single Pd atom adsorbed on Rh(111) by transition-state theory on PBEsol (remark: the same calculation in r2SCAN+rVV10 missed its lab check on barriers; only a scale, as the barrier is under 3 kT) -> hopping rate per path in the easiest direction at 250 °C 9e+10 s⁻¹, hopping rate per path in the easiest direction at 400 °C 1.7e+11 s⁻¹
a single Hf adatom on Pt(100) by transition-state theory on PBEsol with r2SCAN+rVV10's prefactor (remark: the same calculation in r2SCAN+rVV10 missed its lab check on barriers) -> hopping rate per path in the easiest direction at 25 °C 1.4e-15 s⁻¹, hopping rate per path in the easiest direction at 100 °C 4.1e-10 s⁻¹, hopping rate per path in the easiest direction at 250 °C 0.00071 s⁻¹, hopping rate per path in the easiest direction at 400 °C 2.1 s⁻¹